Computed values

Task: estimate the ωB97X-D3(BJ) result for gaseous Fe(NO)2⁻ (doublet, anion of: dinitrosyliron) (remark: a species has a lower electronic state than the one used; the ion may have a lower form).
Answer: shortest center-to-ligand Fe-N distance 1.743 Å, longest center-to-ligand Fe–N distance 1.819 Å and N–Fe–N valence angle 165 deg